{"formula": "Si: silicon with 2 B and 1 N added, and 2 Si removed, in charge state −1, structure 3111c3", "xc": "PBEsol", "E − E_start [eV]": -2.06}